First-principles data

- the first transition state in the aqueous cleavage of the In-P bond of In(OH)2(H2O)-PH2 (a cluster model of InP) by H2SO4, 3 further explicit waters, etchant at 1 mol/L, its parts already together, a path on which the metal first binds the new group; at this point: In-O forms: B3LYP-D4/C-PCM distance between the central In and the leaving P 2.504 Å, imaginary frequency magnitude 68 1/cm, d(In–O) of the forming bond 3.105 Å, ∠(incoming group···central atom–leaving group) 177 deg
- 2nd intermediate of In-P scission in InP wet etching (etchant HF, water solvent, cluster model In(OH)2(H2O)-PH2), 3 further explicit waters, etchant at 1 mol/L, a path on which the metal first binds the new group; at this point: with the bond whole and a new group other than water on the metal: B3LYP-D4/C-PCM distance between the central In and the leaving P 2.757 Å, In-F bond length (entering group) 2.093 Å, ∠(new ligand–central atom–leaving group) 93 deg
- 2nd TS of In-P scission in InP wet etching (etchant HBr, water solvent, cluster model In(OH)2(H2O)-PH2), 3 further explicit waters, etchant at 1 mol/L, its parts already together, a path on which the metal first binds the new group; at this point: In-O forms, In-P breaks and H transfer: B3LYP-D4/C-PCM distance between the central In and the leaving P 3.496 Å, imaginary frequency magnitude 119 1/cm, d(In–O) of the forming bond 2.229 Å, ∠(incoming group···central atom–leaving group) 62 deg